Calculated properties

ScNbB4 (No. 47), S dopant on a B site (site 2 of 2), sublattice concentration 1/16 by DFT-PBEsol => electronic DOS in a window of about ±0.4 eV centered on the Fermi energy 0.266 states/eV per atom
In3PAsSb (No. 8) by DFT-PBEsol => formation energy from the elements -0.1 eV/atom